First-principles data

gaseous Pd(NH2)(acac), name: (acetylacetonato)(amido)palladium by binary-encounter-Bethe (BEB) theory on Hartree-Fock orbitals with an ωB97M-V threshold (remark: not checked against measurements) -> peak electron-impact total ionization cross section (TICS) 21.2 Å², electron energy at which the ionization cross section peaks 84 eV
gaseous SiEt2Cl, name: chlorodiethylsilicon by binary-encounter-Bethe (BEB) theory on Hartree-Fock orbitals with an ωB97M-V threshold (remark: this method missed its lab check) -> peak electron-impact total ionization cross section (TICS) 17.3 Å²
gaseous TeBr3, name: tellurium tribromide by binary-encounter-Bethe (BEB) theory on G0W0 levels//ωB97X-D3(BJ) (remark: this method missed its lab check) -> peak electron-impact total ionization cross section (TICS) 18.5 Å²
gaseous Cd(OH)2, name: dihydroxocadmium by binary-encounter-Bethe (BEB) theory on Hartree-Fock orbitals with an ωB97M-V threshold (remark: this method missed its lab check) -> peak electron-impact total ionization cross section (TICS) 7.99 Å²
gaseous SiMe2(SiH3), name: dimethyl(silyl)silicon by binary-encounter-Bethe (BEB) theory on Hartree-Fock orbitals with an ωB97M-V threshold (remark: this method missed its lab check) -> peak electron-impact total ionization cross section (TICS) 14.0 Å²
gaseous SnCl2Br, name: bromodichlorotin by binary-encounter-Bethe (BEB) theory on G0W0 levels//ωB97X-D3(BJ) (remark: this method missed its lab check) -> peak electron-impact total ionization cross section (TICS) 14.9 Å²
gaseous Y(NMe2)3, name: tris(dimethylamido)yttrium by binary-encounter-Bethe (BEB) theory on Hartree-Fock orbitals with an ωB97M-V threshold (remark: not checked against measurements) -> peak electron-impact total ionization cross section (TICS) 28.2 Å², electron energy at which the ionization cross section peaks 75 eV
gaseous Ti(OMe)3(SMe), name: (methanethiolato)trimethoxotitanium by binary-encounter-Bethe (BEB) theory on G0W0 levels//ωB97X-D3(BJ) (remark: not checked against measurements) -> peak electron-impact total ionization cross section (TICS) 26.0 Å², electron energy at which the ionization cross section peaks 76 eV
gaseous W(CO)4(PH3), name: tetracarbonyl(phosphine)tungsten by binary-encounter-Bethe (BEB) theory on G0W0 levels//ωB97X-D3(BJ) (remark: not checked against measurements) -> peak electron-impact total ionization cross section (TICS) 23.9 Å², electron energy at which the ionization cross section peaks 77 eV
gaseous Si(SiCl3), name: (trichlorosilyl)silicon by binary-encounter-Bethe (BEB) theory on G0W0 levels//ωB97X-D3(BJ) (remark: this method missed its lab check) -> peak electron-impact total ionization cross section (TICS) 17.2 Å²
gaseous OsH4, name: osmium tetrahydride by binary-encounter-Bethe (BEB) theory on G0W0 levels//ωB97X-D3(BJ) (remark: not checked against measurements) -> peak electron-impact total ionization cross section (TICS) 8.86 Å², electron energy at which the ionization cross section peaks 65 eV
gaseous SnFCl3, name: trichlorofluorotin by binary-encounter-Bethe (BEB) theory on G0W0 levels//ωB97X-D3(BJ) (remark: this method missed its lab check) -> peak electron-impact total ionization cross section (TICS) 13.5 Å²
gaseous Hf(NH2)2(NMe2), name: diamido(dimethylamido)hafnium by binary-encounter-Bethe (BEB) theory on G0W0 levels//ωB97X-D3(BJ) (remark: not checked against measurements) -> peak electron-impact total ionization cross section (TICS) 20.5 Å², electron energy at which the ionization cross section peaks 69 eV
gaseous NbF5(NCMe), name: (acetonitrile)pentafluoroniobium by binary-encounter-Bethe (BEB) theory on Hartree-Fock orbitals with an ωB97M-V threshold (remark: not checked against measurements; its ionization threshold is unsure) -> peak electron-impact total ionization cross section (TICS) 13.1 Å², electron energy at which the ionization cross section peaks 111 eV
gaseous Hf(OiPr)4, name: tetraisopropoxohafnium by binary-encounter-Bethe (BEB) theory on G0W0 levels//ωB97X-D3(BJ) (remark: not checked against measurements) -> peak electron-impact total ionization cross section (TICS) 47.2 Å², electron energy at which the ionization cross section peaks 77 eV
gaseous ZnCl2(OMe2), name: dichloro(dimethyl ether)zinc by binary-encounter-Bethe (BEB) theory on Hartree-Fock orbitals with an ωB97M-V threshold (remark: this method missed its lab check) -> peak electron-impact total ionization cross section (TICS) 15.7 Å²